Calculated properties

K2Mn(OH)6 (space group R-3, #148) was studied in r2SCAN+U, where its formation energy from the elements equals -1.5 eV per atom. Within DFT-r2SCAN, La4NiGa12 (space group Im-3m, #229) is found to have a formation energy from the elements of -0.6 eV per atom.